Simulation summary

the C-for-Si substitution in the near-interface region of SiO$_{2}$ on polar-oriented 4H-SiC (C-face (000$\bar{1}$) 4H-SiC/a-SiO$_{2}$ interface 2, site 5.2 Å into the SiO$_{2}$, bonded to 4 O) was studied in r²SCAN (remark: one site in one model; a metastable level in HSE06; not converged with the cell's size; the same calculation in HSE06 missed its lab check), where its trap energy E$_{T}$ − E$_{V}$ for the -1/-2 transition, with E$_{V}$ of 4H-SiC equals 1.99 eV.